Compound; Case; Method; Remark; Result
surface reaction MoO₂Cl₂(ad) → MoOCl₂(ad) + O(ad) on the Si termination of tetragonal MoSi₂(112) in the presence of preadsorbed Si (16.9 atoms per nm²); slab area 1.24 × 10⁻¹⁴ cm² per cell; rev-vdW-DF2; "this method missed its lab check on clean surfaces' barriers; the layer has a lower arrangement that the search missed; the saddle has no imaginary mode on a rigid slab; the surface itself rearranges; counts from the reactant's rearranged layer; the top may be too high, as its layer is in a higher form than the reactant's; the saddle is mainly another motion than the bond's breaking; further bonds break past the saddle"; apparent activation barrier, referenced to the gas-phase reactant -2.16 eV
reaction MoCp(CO)2(NO)* → MoCp(CO)(NO)* + CO* on Mo(321) precovered with 1.8 (Cp) per nm²; slab area 1.67 × 10⁻¹⁴ cm² per cell; r2SCAN+rVV10//rev-vdW-DF2; the same calculation in rev-vdW-DF2 missed its lab check on clean surfaces' barriers; "apparent activation barrier, referenced to the gas-phase reactant -5.94 eV; transition-state destabilisation relative to the clean surface, both energies referenced to the gas (positive = less stable) 0.56 eV"
reaction Rh(C2H4)2(Cp)* → Rh(cyclo[CCHCHCHCH])(C2H4)2* + H* on Rh(111) precovered with 1.3 (Cp) per nm²; slab area 1.57 × 10⁻¹⁴ cm² per cell; optB88-vdW//rev-vdW-DF2; "the same calculation in rev-vdW-DF2 missed its lab check on clean surfaces' barriers; any barrier to entering the layer is left out"; apparent activation barrier, referenced to the gas-phase reactant -0.61 eV
the reaction Ru(C2H5)Cp(CO)2* → RuCp(CO)2* + C2H5* on Ru(0001) precovered with 10.1 O per nm²; 1.59 nm² cell; rev-vdW-DF2; "this method missed its lab check on clean surfaces' barriers; any barrier to entering the layer is left out"; apparent activation barrier, referenced to the gas-phase reactant -0.31 eV
reaction Ni(CO)4* → Ni(CO)3* + CO* on Al/Ni-terminated NiAl(110) precovered with 5.3 CH3 per nm²; slab area 0.94 × 10⁻¹⁴ cm² per cell; optB88-vdW//rev-vdW-DF2; "the same calculation in rev-vdW-DF2 missed its lab check on clean surfaces' barriers; counts from the reactant's rearranged layer; the top may be too high, as its layer is in a higher form than the reactant's; any barrier to entering the layer is left out"; apparent activation barrier, referenced to the gas-phase reactant -0.37 eV
reaction Cu(dmap)2* → Cu(CH3N(CH3)CH2CH(CH2)O)(dmap)* + H* on Al-terminated θ-CuAl2(001) precovered with 21.9 Cu per nm²; 1.83 nm² cell, dmap: 1-dimethylamino-2-propoxide; r2SCAN+rVV10//rev-vdW-DF2; "the same calculation in rev-vdW-DF2 missed its lab check on clean surfaces' barriers; the layer has a lower arrangement that the search missed; the barrier may be far too high, as the path may not begin at the reactant's lowest pose; the surface itself rearranges; the layer rearranges into a lower form than its reference; the layer is metastable"; apparent activation barrier, referenced to the gas-phase reactant -2.82 eV
the reaction Ru(acac)3* → Ru(acac)2* + acac* on Al-terminated RuAl(100) precovered with 1.2 acac per nm²; 1.61 nm² cell, acac: acetylacetonate; RPBE//rev-vdW-DF2; "the path may rise further; any barrier to entering the layer is left out; only an estimate, as no saddle converged"; apparent activation barrier, referenced to the gas-phase reactant -0.30 eV
H abstraction from adsorbed cyclo[CH₂CH₂CH₂CH₂CHCH] giving adsorbed cyclo[CH₂CH₂CH₂CHCHCH] and adsorbed H on Ru/Si-terminated CsCl-type RuSi(110); -; RPBE//rev-vdW-DF2; -; apparent activation barrier, referenced to the gas-phase reactant 1.35 eV
transfer of one I atom from adsorbed cyclo[C(CH₂CH₃)(SiI₃)CHCHCHCH] to the surface, giving cyclo[C(CH₂CH₃)(SiI₂)CHCHCHCH]*, on the silicon-terminated (111) facet of CoSi₂; -; RPBE//rev-vdW-DF2; -; apparent activation barrier, referenced to the gas-phase reactant 1.04 eV
the reaction SiH3Cl* → SiH3* + Cl* on Si-terminated C54-TiSi2(111) precovered with 10.3 Cl per nm²; 1.36 nm² cell; r2SCAN+rVV10//rev-vdW-DF2; "the same calculation in rev-vdW-DF2 missed its lab check on clean surfaces' barriers; the layer has a lower arrangement that the search missed; the barrier may be too high, as the path starts above the reactants' lowest state; the surface itself rearranges; counts from the reactant's rearranged layer; the top may be too high, as its layer is in a higher form than the reactant's; may include a further rebuilding of the surface"; apparent activation barrier, referenced to the gas-phase reactant 2.10 eV
breakdown of Al(CH₃)₂Cl already adsorbed on nickel (111) into Al(CH₃)Cl* and CH₃*; -; rev-vdW-DF2; "this method missed its lab check; it probably has a faster way to split; the top lies below the separated reactants or products"; apparent activation barrier, referenced to the gas-phase reactant -1.56 eV
elementary step Al(C₂H₅)₃* → Al(C₂H₅)₂* + C₂H₅* on Al-terminated γ-phase TiAl(110); -; RPBE//rev-vdW-DF2; "it probably has a faster way to split; a reactant or product has no intact minimum"; apparent activation barrier, referenced to the gas-phase reactant 0.13 eV
the reaction SiI3N(C(CH3)(NCH3))(CH3)* → Me-amd* + SiI3* on Ni-terminated δ-Ni2Si(100) (axes b < a < c); Me-amd: N,N'-dimethylacetamidinate; optB88-vdW//rev-vdW-DF2; "the same calculation in rev-vdW-DF2 missed its lab check; the path may rise further; only an estimate, as no saddle converged; further bonds break past the saddle"; apparent activation barrier, referenced to the gas-phase reactant -2.00 eV
the reaction SiHI3* → SiI3* + H* on Si-terminated NbSi2(10-12); -; optB88-vdW//rev-vdW-DF2; "the same calculation in rev-vdW-DF2 missed its lab check; the path may rise further; only an estimate, as no saddle converged"; apparent activation barrier, referenced to the gas-phase reactant -1.31 eV
dissociation of adsorbed H₂O into adsorbed OH and H on F-precovered Ir(111) (13.6 F atoms per nm²); slab area 1.03 × 10⁻¹⁴ cm² per cell; rev-vdW-DF2; "this method missed its lab check on clean surfaces' barriers; any barrier to entering the layer is left out"; apparent activation barrier, referenced to the gas-phase reactant -0.07 eV
the reaction C2H2* → CHC* + H* on Si/Ti-terminated Ti5Si3(0001); -; RPBE//rev-vdW-DF2; "the program warned about an electronic state; the barrier may be too low, as DFT didn't follow the whole path"; apparent activation barrier, referenced to the gas-phase reactant -2.37 eV
the reaction SiH3CH3* → SiH2CH3* + H* on Si-terminated TaSi2(10-12); -; RPBE//rev-vdW-DF2; a reactant or product has no intact minimum; apparent activation barrier, referenced to the gas-phase reactant 0.01 eV
the reaction SiH3OC(CH3)(CHC(CH3)(O))* → SiH2OC(CH3)(CHC(CH3)(O))* + H* on Si-terminated PtSi(011) (axes b < a < c); -; RPBE//rev-vdW-DF2; -; apparent activation barrier, referenced to the gas-phase reactant -0.65 eV
splitting of chemisorbed SiH₃Cl into adsorbed SiH₃ and a chlorine adatom on Si-terminated WSi₂(112) with the tetragonal structure; -; RPBE//rev-vdW-DF2; -; apparent activation barrier, referenced to the gas-phase reactant 0.60 eV
dissociation step Al(C₂H₅)₃(ad) → Al(C₂H₅)₂(ad) + C₂H₅(ad) on Al/Sc-terminated Al₃Sc(111) precovered with 10.3 × 10¹⁴ Sc atoms/cm²; slab area 1.16 × 10⁻¹⁴ cm² per cell; rev-vdW-DF2; "this method missed its lab check on clean surfaces' barriers; the saddle has no imaginary mode on a rigid slab; the surface itself rearranges; the program warned about an electronic state"; "apparent activation barrier, referenced to the gas-phase reactant -2.27 eV; transition-state destabilisation relative to the clean surface, both energies referenced to the gas (positive = less stable) -1.02 eV"
SiHI₃(ads) → SiHI₂(ads) + I(ads) on NiSi(010) (Ni/Si termination, b < a < c); -; rev-vdW-DF2; "this method missed its lab check; a reactant or product has no intact minimum"; apparent activation barrier, referenced to the gas-phase reactant -2.33 eV